First-principles data

Sr6Sb3O2 [I4/mmm], (101) surface plane, 4.9 Å film by r2SCAN => surface formation energy 0.57 J/m²
Pt2AgGa2 [P4/mbm], (100) surface, 7.4 Å film by HSE06 => N(E) within ~0.2 eV of EF 0.280 states/eV per atom
Ru3Ni [P-6m2] by PBEsol => bulk modulus K 307 GPa
LiScSi2O6 pyroxene [C2/c], substitutional phosphorus on the oxygen site (P_{O}) (4-fold site), 1 in 24 by r²SCAN0 (remark: doubtful) => theoretical widest gap in the density of states around EF 3.173 eV
HfTiMo2N2 [Pm], neutral vacant hafnium site (Va_{Hf}), 24-atom cell, from the pure elements by SevenNet-0 (machine-learned potential) => E_f 3.42 eV
V2RhC [P63/mmc] by SOGGA => N(E) within ~0.2 eV of EF 0.791 states/eV per atom
MgCu2O4 [I41/amd], neutral fluorine interstitial (F_{i}), 28-atom cell by PBEsol => M_tot per cell 0.973 μ_B, largest local spin magnetic moment μ_spin 0.269 μ_B
Zr4CuSe4S4 [F-43m], (001) surface plane, 15.6 Å film by HSEsol (remark: doubtful: it includes the strain energy of another functional's geometry) => surface formation energy 0.50 J/m²